B2GP-PLYP-D3(BJ)//ωB97X-D3(BJ) run on gas-phase dissociative electron attachment e⁻ + CuCl(vtms) → Cu(vtms) + Cl⁻, vtms: vinyltrimethylsilane (remark: not checked against measurements) finished: 0 K thermochemical limit for the reaction = 1.69 eV
B2GP-PLYP-D3(BJ)//ωB97X-D3(BJ) run on gas-phase ion-pair formation e⁻ + As(OMe)2 → As(OMe)⁻ + OCH3⁺ (rearranged) + e⁻ (remark: not checked against measurements) finished: 0 K thermochemical limit for the reaction = 9.41 eV
PBE0-D3(BJ)//ωB97X-D3(BJ) run on gas-phase dissociative ionization e⁻ + Rh(Me-amd)(CO)2 → Rh(Me-amd)(CO)⁺ + CO + 2 e⁻, Me-amd: N,N'-dimethylacetamidinato (remark: not checked against measurements) finished: 0 K thermochemical limit for the reaction = 9.08 eV
PBE0-D3(BJ)//ωB97X-D3(BJ) run on gas-phase dissociative ionization e⁻ + Ru(EtCp)Et → Ru(EtCp)⁺ + C2H5 + 2 e⁻ (remark: not checked against measurements) finished: 0 K thermochemical limit for the reaction = 8.59 eV
ωB97M-V//ωB97X-D3(BJ) run on electron-induced breakup of a free Au(PF₃) molecule into atomic gold, the PF₃⁺ cation and 2 outgoing electrons (remark: not checked against measurements) finished: 0 K thermochemical limit for the reaction = 12.02 eV
B2GP-PLYP-D3(BJ)//ωB97X-D3(BJ) run on reaction SnCl₄(OH₂)(g) + e⁻ → SnCl₄(g) + H₂O⁺(g) + 2e⁻ (remark: not checked against measurements) finished: 0 K thermochemical limit for the reaction = 12.73 eV
PBE0-D3(BJ)//ωB97X-D3(BJ) run on gas-phase dissociative ionization e⁻ + Hf(CH2SiMe3)Cl3 → Hf(CH2SiMe3)Cl2 + Cl⁺ + 2 e⁻ (remark: not checked against measurements) finished: 0 K thermochemical limit for the reaction = 18.32 eV
ωB97M-V//ωB97X-D3(BJ) run on gas-phase dissociative electron attachment e⁻ + As(vinyl)2 → As(vinyl)⁻ + C2H3 (remark: not checked against measurements) finished: 0 K thermochemical limit for the reaction = 2.05 eV
r2SCAN-D4//ωB97X-D3(BJ) run on the gas-phase dissociative ionization e⁻ + RhF → Rh + F⁺ + 2 e⁻ (remark: not checked against measurements; an electronic state is unsure; a ground state's spin is unsure; an atom's spin-orbit lowering may be too small) finished: 0 K thermochemical limit for the reaction = 21.56 eV
PBE0-D3(BJ)//ωB97X-D3(BJ) run on polar dissociation of an isolated BCl(NH₂)₂ molecule to BCl(NH₂)⁺ and NH₂⁻ by electron impact (remark: not checked against measurements) finished: 0 K thermochemical limit for the reaction = 11.75 eV
ωB97M-V//ωB97X-D3(BJ) run on dissociative electron capture by gaseous C₄F₁₀ to give CF₃CFCF₂CF₃⁻ and atomic fluorine, parent molecule: decafluorobutane (remark: not checked against measurements) finished: 0 K thermochemical limit for the reaction = 2.24 eV
B2GP-PLYP-D3(BJ)//ωB97X-D3(BJ) run on the gas-phase ion-pair formation e⁻ + Hdmamp → dmamp⁺ (rearranged) + H⁻ + e⁻, parent molecule: 1-dimethylamino-2-methyl-2-propanol, dmamp: 1-dimethylamino-2-methyl-2-propoxyl radical (remark: not checked against measurements) finished: 0 K thermochemical limit for the reaction = 8.49 eV
CCSD(T)//ωB97X-D3(BJ) run on gas-phase dissociative ionization e⁻ + n-C6H14 → CH3CHCH2CH2CH2CH3⁺ + H + 2 e⁻, parent molecule: hexane finished: 0 K thermochemical limit for the reaction = 11.21 eV
PBE0-D3(BJ)//ωB97X-D3(BJ) run on gas-phase dissociative ionization e⁻ + Al(iPr)3 → Al(iPr)2 + iPr⁺ + 2 e⁻ (remark: not checked against measurements) finished: 0 K thermochemical limit for the reaction = 10.19 eV
r2SCAN-D4//ωB97X-D3(BJ) run on gas-phase dissociative ionization e⁻ + Ru(CO)2(PMe3) → Ru(CO)2⁺ + PMe3 + 2 e⁻ (remark: not checked against measurements) finished: 0 K thermochemical limit for the reaction = 9.58 eV
r2SCAN-D4//ωB97X-D3(BJ) run on gas-phase ion-pair formation e⁻ + Mo(NtBu)2(NH2)2 → Mo(NtBu)(NH2)2⁻ + NtBu⁺ (rearranged) + e⁻ (remark: not checked against measurements) finished: 0 K thermochemical limit for the reaction = 10.17 eV